compound; case; method; remark; result
4H-CSi; Cᵢ–Ga_Si center, lowest-energy configuration for each charge state; hybrid DFT (HSE06); not checked against measurements; "relaxation volume ΔV_rel of the -1 charge state, Fermi energy at the valence band edge 15.0 Å^3; relaxation volume in charge state -1 with the Fermi level at the conduction band minimum 14.7 Å^3; dΔE_f/dε for (001) in-plane biaxial strain (positive in tension), q = -1, εF = 0 at the VBM -390 meV/%; strain derivative of the defect formation energy for uniaxial stress along [100] (tensile strain positive), charge state -1, EF at the VBM, minimum over defect orientations -255 meV/%; max ∂E_form/∂ε for [100] uniaxial stress, tension positive, maximum taken over orientations, charge state q = -1, εF = VBM -104 meV/%"
cubic GaP; Cd_Ga–Cd_Ga center, lowest-energy configuration for each charge state; DD-r²SCAN; "the pair may not be bound; not checked against measurements"; "relaxation volume ΔV_rel of the -2 charge state, Fermi energy at the valence band edge 18.6 Å^3; relaxation volume in charge state -2 with the Fermi level at the conduction band minimum 24.3 Å^3; min. slope of formation energy vs. (001) biaxial tensile strain across orientational variants of the defect, q = -2, EF = VBM -127 meV/%; largest (most positive) strain derivative of the formation energy among defect orientations, (001) biaxial tension, charge state -2, Fermi level at the valence band maximum -109 meV/%; strain derivative of the defect formation energy for uniaxial stress along [110] (tensile strain positive), charge state -2, EF at the VBM, minimum over defect orientations -62 meV/%; max ∂E_form/∂ε for [110] uniaxial stress, tension positive, maximum taken over orientations, charge state q = -2, εF = VBM -49 meV/%"
zinc blende AsGa; Zn_Ga–As_Ga center, lowest-energy configuration for each charge state; hybrid DFT (HSE06); -; "relaxation volume ΔV_rel of the 0 charge state 6.4 Å^3; slope of the defect formation energy versus biaxial strain in the (001) plane (tensile positive) for charge state 0 -33 meV/%; strain sensitivity of the defect formation energy under [110] uniaxial tensile stress, signed minimum over orientations (q = 0) -24 meV/%; strain sensitivity of the defect formation energy under [110] uniaxial tensile stress, signed maximum over orientations (q = 0) -8 meV/%"
alpha-Al₂O₃; Sc_Al, lowest-energy configuration for each charge state; DD-r²SCAN; not checked against measurements; "relaxation volume ΔV_rel of the +1 charge state, Fermi energy at the valence band edge 9.7 Å^3; relaxation volume in charge state +1 with the Fermi level at the conduction band minimum 17.8 Å^3"
Si-I; Te_Si–Pt_Si center, lowest-energy configuration for each charge state; hybrid DFT (HSE06); -; "relaxation volume ΔV_rel of the +2 charge state, Fermi energy at the valence band edge 11.1 Å^3; relaxation volume in charge state +2 with the Fermi level at the conduction band minimum 5.5 Å^3; dΔE_f/dε for (001) in-plane biaxial strain (positive in tension), q = +2, εF = 0 at the VBM -86 meV/%; strain derivative of the defect formation energy for uniaxial stress along [110] (tensile strain positive), charge state +2, EF at the VBM, minimum over defect orientations -99 meV/%; max ∂E_form/∂ε for [110] uniaxial stress, tension positive, maximum taken over orientations, charge state q = +2, εF = VBM 19 meV/%"
β-N₄Si₃; Mg_Si–B_Si center, lowest-energy configuration for each charge state; DD-r²SCAN; not checked against measurements; "relaxation volume ΔV_rel of the -2 charge state, Fermi energy at the valence band edge 3.2 Å^3; relaxation volume in charge state -2 with the Fermi level at the conduction band minimum -1.4 Å^3"
wurtzite GaN; O_N–Be_Ga center, lowest-energy configuration for each charge state; hybrid DFT (HSE06); not checked against measurements; "relaxation volume ΔV_rel of the 0 charge state -5.9 Å^3; slope of the defect formation energy versus biaxial strain in the (001) plane (tensile positive) for charge state 0 176 meV/%; ∂E_form/∂ε for [100] uniaxial loading with free lateral relaxation, tensile strain positive, charge 0 60 meV/%"
monoclinic HfO₂; Zr_Hf–S_O center, lowest-energy configuration for each charge state; DFT (r2SCAN); not checked against measurements; "relaxation volume ΔV_rel of the 0 charge state 4.0 Å^3; slope of the defect formation energy versus biaxial strain in the (001) plane (tensile positive) for charge state 0 -293 meV/%; ∂E_form/∂ε for [100] uniaxial loading with free lateral relaxation, tensile strain positive, charge 0 -13 meV/%"